First-principles data

| Formula | Case | Theory | Remark | Energy of the transition state less that on the clean surface, both relative to the gas [eV] |
|---|---|---|---|---|
| the reaction Ru(EtCp)(dmpd)* → Ru(dmpd)* + (EtCp)* on Ru(10-15) precovered with 1.2 (EtCp) per nm² | 1.69 nm² cell, dmpd: 2,4-dimethylpentadienyl | r²SCAN+rVV10//rev-vdW-DF2 | the same calculation in rev-vdW-DF2 missed its lab check on clean surfaces' barriers; the barrier may be far too high, as the path may not begin at the reactant's lowest pose; the saddle is mainly another motion than the bond's breaking; the clean surface's value is doubtful; it binds differently on the clean surface | 1.58 |